First-principles data

r2SCAN+rVV10 run on pristine NiSi(010) in the Pnma setting with b as the smallest lattice parameter, surface Si atom (bonded to 4 Ni and Si, and to C of the adsorbate; 0.2 Å above the adsorbate-free surface's top heavy atom) beside reacted AlMe2Cl (split into CH3AlCl (on Ni and Si) and CH3 (on Si)), θ = 0.89 nm⁻² (remark: the thin slab distorts; the surface is metastable, as it has a lower form; other products may be lower) finished: min. Si-Ni bond distance = 2.28 Å, maximum Si–Ni bond length = 2.47 Å, Si–Si bond length = 2.49 Å, Si(surface)-C(adsorbate) bond distance = 1.89 Å